- NiAu2CuSn2 (Immm): r2SCAN longest distance from Ni to its first shell of neighbours 2.884 Å
- PtSnTe3S (P3m1): SCAN+rVV10 theoretical band gap 0.00 eV
- Cu2ZrP2 (P-3m1), +3% uniaxial strain along [0001]: r2SCAN+SOC volume 15.6 Å³/atom
- Ni2CuAl (Fm-3m): LDA (remark: doubtful: it includes the strain energy of another functional's geometry) energy relative to the P4/mmm structure 32.72 meV/atom
- ordered Sr0.25Ca0.75Sb2 (Cm): PET-OMat-S (machine-learned potential) bulk modulus 31 GPa
- Sn3Si2Ge (Imm2), (001) in-plane biaxial strain of -0.5%: MVS theoretical smallest direct gap 1.407 eV
- ordered Ge0.125Si0.875 (P-4m2), (001) in-plane biaxial strain of +3%: r2SCAN energy relative to the unstrained cell 19.42 meV/atom, mean in-plane stress, positive in tension 4.934 GPa
- SrPdCuGe2 (I-4m2), under an applied pressure of 12 GPa: LDA density of states within about 0.2 eV of the Fermi level 0.449 states/eV per atom